Computed values

Crystal & System & Functional & Remark & Al–N distance (attacked atom to leaving atom) [Å] & Al–H distance (attacked atom to the molecule's attacking atom) [Å] & d(H_attacking–H_transferred) [Å] & N(leaving)–H(transferred) distance [Å] \\
\hline
AlN (amorphous) & reaction Al-N + H2 → Al-H + H-N of one molecule with one Al-N bond, at one 1.79 Å bond picked for a low product, with the attacked Al bonded to 4 N, and the leaving N to 3 Al at angles of 107° and 136° to the bond, with the molecule beside it, before it reacts & r²SCAN+rVV10 & a learned potential made the glass & 1.79 & 2.58 & 0.75 & 3.80 \\